r2SCAN gives an O atom (bonded to 1 In and 3 Zn; 3.30 Å from the defect) at interstitial H (charge +1; as a hydroxyl; nearest metals Zn at 2.3 Å, In at 2.5 Å, Zn at 2.8 Å, In at 2.9 Å and Zn at 3.1 Å) in melt-quenched amorphous InGaZnO₄ (quench rate 270 K/ps) (remark: such values missed their lab check; a learned potential made the glass) a C_Q(¹⁷O) of -2.64 MHz and an asymmetry parameter of the nuclear quadrupole interaction of 0.63.
HISS predicts that an O vacancy with added H near the interface of amorphous Al2O3 on amorphous InGaZnO4 (2.4 Å into the amorphous InGaZnO4 from interface 1) (remark: one site in one model; the glass itself may hold the carrier; the passivant doesn't stay bonded at the defect; a nearby site is lower; a lower state of another sort isn't counted; includes a wider rearrangement of the stack; the same calculation in HSE06 missed its lab check) has an ε(+3/+1) − E_VBM, a-InGaZnO₄ of 3.38 eV.
PBEsol (partly with r²SCAN force constants) + T-matrix and Boltzmann transport gives silicon substituting for arsenic (Si_As) in gallium arsenide (GaAs) (q = -1, defect density 1×10²⁰ cm⁻³, without phonon-carrier scattering) (remark: the same calculation in r2SCAN missed its lab check on dopants that give free carriers; the defect's scattering is probably a little low) an average defect scattering rate of 0.5 THz phonons from the force-constant difference alone of 0.0016 ns⁻¹, an average defect scattering rate of 1 THz phonons from the force-constant difference alone of 0.041 ns⁻¹, an average defect scattering rate of 1.5 THz phonons from the force-constant difference alone of 0.78 ns⁻¹, an average defect scattering rate of 2 THz phonons from the force-constant difference alone of 9.3 ns⁻¹, an average defect scattering rate of 3 THz phonons from the force-constant difference alone of 8.0 ns⁻¹ and an average defect scattering rate of 4 THz phonons from the force-constant difference alone of 0.44 ns⁻¹.
transition-state theory on r²SCAN+rVV10 predicts that the reaction O-[C3H9Si]* + AlMe2(OiPr) → O-AlMe(OiPr)* + [C3H9Si]Me (AlMe2(OiPr) = isopropoxodimethylaluminium) at a full inhibitor layer of (dimethylamino)trimethylsilane (bound by SiMe3(NMe2) + H* → SiC3H9* + C2H7N; 2.8 per nm²), less one molecule per cell, on amorphous SiO2 with 4.1 OH per nm² (1.45 nm² cell, gas at 10 Pa) (remark: not checked against measurements; one patch of a glass that a learned potential made; the slab has a lower form; with estimated vibrations) has a log₁₀ of the net reaction rate per surface site (s⁻¹) at 150 °C, side reactions ignored of -9.4, a log₁₀ of the net reaction rate per surface site (s⁻¹) at 250 °C, side reactions ignored of -8.2 and a log₁₀ of the net reaction rate per surface site (s⁻¹) at 350 °C, side reactions ignored of -7.3.